{"compound": "rhombohedral Cu2 Pd4 Si1 Y1", "space_group": "R-3m", "system": "biaxially strained by -0.75% in the (0001) plane", "method": "r2SCAN+D3(BJ)-ATM+SOC", "electronic DOS in a window of about ±0.2 eV centered on the Fermi energy [states/eV per atom]": 0.435, "strain energy [meV per atom]": 1.211, "mean in-plane stress σ_∥ (positive = tensile) [GPa]": -1.737}
{"compound": "hexagonal zinc selenide (ZnSe)", "space_group": "P6_3/mmc", "method": "r2SCAN+D3(BJ)", "electronic DOS in a window of about ±0.2 eV centered on the Fermi energy [states/eV per atom]": 0.077, "energy relative to the R-3m phase [meV per atom]": 147.0}